Calculated properties

Ta14WRu (Cmmm) was studied in DFT (r2SCAN), where its absorption of a small sphere in water (400 to 700 nm) equals 14 μm²/μm³ and its absorption of a small sphere in water (700 to 1350 nm) equals 5.0 μm²/μm³.
ordered Hf0.5Zr1.5BiAs (P3m1, trigonal) was studied in DFT (r2SCAN), where its absorption of a small sphere in water (400 to 700 nm) equals 12 μm²/μm³ and its absorption of a small sphere in water (700 to 1350 nm) equals 6.0 μm²/μm³.
Ba2Pt6GeAs (R-3m, rhombohedral) was studied in DFT (r2SCAN), where its absorption of a small sphere in water (400 to 700 nm) equals 17 μm²/μm³ and its absorption of a small sphere in water (700 to 1350 nm) equals 6.7 μm²/μm³.
Within r2SCAN+rVV10, CoPt3Te8 (cobalt platinum telluride) (C2/m, monoclinic) is found to have an absorption of a small sphere in water (400 to 700 nm) of 14 μm²/μm³ and an absorption of a small sphere in water (700 to 1350 nm) of 3.8 μm²/μm³.
intermetallic Ca6RhAu2 (P-62m, hexagonal) was studied in DFT (r2SCAN), where its absorption of a small sphere in water (400 to 700 nm) equals 36 μm²/μm³ and its absorption of a small sphere in water (700 to 1350 nm) equals 5.9 μm²/μm³.
Y8As3Te4Se (R-3m) was studied in r2SCAN+rVV10, where its absorption of a small sphere in water (400 to 700 nm) equals 13 μm²/μm³ and its absorption of a small sphere in water (700 to 1350 nm) equals 17 μm²/μm³.
Y6Al2C (yttrium aluminum carbide) (Fm-3m, cubic) was studied in DFT (r2SCAN), where its absorption of a small sphere in water (400 to 700 nm) equals 20 μm²/μm³ and its absorption of a small sphere in water (700 to 1350 nm) equals 5.3 μm²/μm³.
Within DFT (r2SCAN), intermetallic La2IrPd3In2 (P3m1, trigonal) is found to have an absorption of a small sphere in water (400 to 700 nm) of 22 μm²/μm³ and an absorption of a small sphere in water (700 to 1350 nm) of 5.9 μm²/μm³.
Within DFT (r2SCAN), intermetallic WPdPt (Imm2, orthorhombic) is found to have an absorption of a small sphere in water (400 to 700 nm) of 8.6 μm²/μm³ and an absorption of a small sphere in water (700 to 1350 nm) of 3.4 μm²/μm³.
aluminium (Al) was studied in DFT (r2SCAN), where its absorption of a small sphere in water (400 to 700 nm) equals 2.9 μm²/μm³ and its absorption of a small sphere in water (700 to 1350 nm) equals 1.2 μm²/μm³.
intermetallic YPd6In (P4/mmm, tetragonal) was studied in DFT (r2SCAN), where its absorption of a small sphere in water (400 to 700 nm) equals 13 μm²/μm³ and its absorption of a small sphere in water (700 to 1350 nm) equals 5.2 μm²/μm³.
Pd3Se2 (palladium selenide) (Cmcm, orthorhombic) was studied in DFT (r2SCAN), where its absorption of a small sphere in water (400 to 700 nm) equals 25 μm²/μm³ and its absorption of a small sphere in water (700 to 1350 nm) equals 4.1 μm²/μm³.